Relaxed structures from a DFT study of the gas-phase oxidative addition RhCl(CO) + HF → RhHClF(CO)

They can include metastable forms and fragments. Learned potentials proposed many of the starting structures.

A free molecule (1 C, 1 Cl, 1 F, 1 H, 1 O and 1 Rh atoms, singlet), relaxed in ωB97X-D3(BJ):
6
pbc="F F F"
Rh 0.542 0.373 0.393
C -0.625 -0.882 -0.147
O -1.373 -1.653 -0.506
Cl -1.076 1.717 1.211
F 2.218 -0.478 0.023
H 0.313 0.923 -0.973

The reactants' complex (1 C, 1 Cl, 1 F, 1 H, 1 O and 1 Rh atoms, triplet), relaxed in ωB97X-D3(BJ):
6
pbc="F F F"
Rh -0.489 -0.062 0.543
C -1.564 -1.056 -0.712
O -2.187 -1.639 -1.46
Cl 0.811 1.145 2.06
F 1.661 0.624 -0.656
H 1.768 0.988 0.225
